tetragonal BaTiO3 (space group P4mm); HSE06; calculated bandgap energy 3.18 eV; vs observed: band gap 3.1 eV (bulk)
TiCu2Al (space group P4mm); PBE; unit-cell parameter a 2.939 angstrom; c 6.457 angstrom; calculated density 6.011 g/cm3; nearest-neighbor distance averaged over all atoms 2.566 angstrom
Y3InGa3AlN8 (space group Pm), uniaxial [001] strain of +3%; HSE06@PBE; calculated bandgap energy 2.19 eV
CoNi3Si4 (space group Pm), (010) biaxial strain, ε = +1.5%; optB88-vdW; electronic density of states near the Fermi level (within about 0.2 eV) 0.271 states/eV per atom
MgZn2Te3 (space group P3m1); PBEsol; volume 29.7 Å3/atom
MnFePt6 (space group P4/mmm), on the lattice of MnFeNi6; BLYP; electronic density of states near the Fermi level (within about 0.2 eV) 0.918 states/eV per atom; spin polarization near the Fermi level -9.28 %; largest on-site spin moment 3.225 μB
CuW2O6 (space group Fm-3m); PBE; electronic density of states near the Fermi level (within about 0.2 eV) 0.171 states/eV per atom
La4CuAlO8 (space group C2/m); MACE-MPA-0 (machine-learned potential); GH 50.60 GPa; Young's modulus (Voigt–Reuss–Hill average) 133.3 GPa; Poisson's ratio νH in the Hill approximation 0.317; polycrystalline longitudinal sound velocity 5.340 km s⁻¹; isotropic aggregate VS 2.764 km s⁻¹; θD from elastic constants 383.4 K